Calculated properties

α-cristobalite SiO2(101) with 4.9 F per nm², etch step (*O)SiF3 + ClF3(g) → *OClF2 + SiF4(g) (ClF3 breaking the last Si-O back bond; once the site has reacted with 2 HF), 1.63 nm² cell | RPBE//r²SCAN+rVV10 (remark: r2SCAN+rVV10 missed its lab check on barriers; a higher saddle may lie on the way; a lower path may exist; other bonds change too; the saddle may be that of another motion) | E_a (from the adsorbed state) 1.78 eV | E_TS (relative to separated reactants) 1.94 eV | reverse activation energy relative to the adsorbed products 1.79 eV | overall energy barrier (largest increase from any state to a subsequent one, including desorption) 1.94 eV